A sheet of In3AlGa2Se4Te2 was studied in DFT-r2SCAN (remark: doubtful), where its EA equals 3.77 eV.